Calculated properties

DFT (LDA) run on MgAs4Se8 [C2/m] (remark: doubtful: the cells may differ in a second way, such as a distortion that only some of them made, so their differences needn't come from the stated change) finished: D(E) averaged from about 0.4 eV below to about 0.4 eV above EF = 0.353 states/eV per atom
PET-MAD-S 1.6 (machine-learned potential) run on MgZn4S4Se [Imm2] finished: bulk modulus = 69 GPa
SCAN run on ZnCu6Ni [P4/mmm] finished: D(E) averaged from about 0.2 eV below to about 0.2 eV above EF = 0.343 states/eV per atom
PET-OMAD-S (machine-learned potential) run on Be3Pb3S2Se4 [Cm], -0.75% uniaxial strain along [010] finished: elastic strain energy = 0.288 meV/atom, longitudinal stress in uniaxial tension (+) or compression (−) = -0.487 GPa
DFT (LDA) run on CdBr3 [C2] (remark: doubtful: it includes the strain energy of another functional's geometry) finished: E_f = -0.87 eV per atom
PET-OMat-S (machine-learned potential) run on Ta3Ru2CN4 [P3m1] (remark: without LO-TO splitting) finished: highest optical phonon frequency at Γ = 626 cm^-1
mBEEF run on Pd2ZrMg [Cmmm], +4.5% biaxial strain in the (100) plane finished: calculated bandgap energy = 0.00 eV
mBEEF run on Hg2PbSSe2 [Cmc21] finished: E_f = -0.25 eV per atom